solid W(C8H10)(CO)3 (C8H10 has SMILES Cc1cccc(C)c1), hypothetical molecular crystal isostructural with its chromium counterpart, space group P21/m, 2 formula units per primitive cell by rev-vdW-DF2 (remark: this method missed its lab check on differences between like compounds; melting and decomposition are ignored; this method overstates metal-organics' vapor pressures, on average over tenfold; this functional's sublimation energies depend on the pseudopotentials) => log10 of the vapor pressure in Pa at 25 °C -3.1, log10 of the vapor pressure in Pa at 100 °C 0.7, log10 of the vapor pressure in Pa at 150 °C 2.5, log10 of the vapor pressure in Pa at 200 °C 3.9, temperature at which the vapour pressure of the solid reaches 1 Torr 412 K